Simulation summary

compound	symmetry	lab value	theory	result
CoFeF6	P21	-	r2SCAN+U	calculated density 3.97 g/cm^3
Sb1 Te1	P3̄m1	-	r2SCAN meta-GGA	calculated density 6.14 g/cm^3; energy above the convex hull of competing phases 2 meV atom⁻¹; energy of cohesion 2.51 eV/atom; electronic density of states at the Fermi level N(EF) 0.02 per eV per atom
I1 Li1 O3	R3̄	I1 Li1 O3 (P63): density = 4.502 g/cm³ (305 K)	r2SCAN+rVV10	calculated density 4.42 g/cm^3; energy of cohesion 3.29 eV/atom
Cs4AgBiSe	R3m	-	r2SCAN meta-GGA	calculated density 4.33 g/cm^3; energy above the convex hull of competing phases 76 meV atom⁻¹; energy of cohesion 2.21 eV/atom
BiGeTe3	P-31m	-	r2SCAN+D4	calculated density 6.40 g/cm^3; energy above the convex hull of competing phases -33 meV atom⁻¹
Gd1 Li1 O8 W2	P2/c	-	r2SCAN+U	calculated density 7.77 g/cm^3; energy above the convex hull of competing phases -18 meV atom⁻¹
CaLa2SnO6	P21/c	-	GGA-PBE	calculated density 6.03 g/cm^3; energy above the convex hull of competing phases 10 meV atom⁻¹; energy of cohesion 6.06 eV/atom
USi	Cmcm	USi (ζ, orthorhombic, Pnma): density = 10.4 g/cm³	r2SCAN meta-GGA	calculated density 11.17 g/cm^3; electronic density of states at the Fermi level N(EF) 0.88 per eV per atom